First-principles data

According to rev-vdW-DF2, solid Mg(C14H29OSi2)2 (C14H29OSi2 has SMILES C[Si](C)(C)[CH-]C=C(CC1CCCO1)[Si](C)(C)C) (molecular crystal, space group Pccn, 4 formula units per primitive cell) has an average Mg–O bond length of 2.078 Å, an average Mg–C bond length of 2.180 Å, a min. intermol. C-H dist. of 2.80 Å, a shortest intermolecular d(H···H) of 2.24 Å and a shortest intermolecular d(C···C) of 3.55 Å.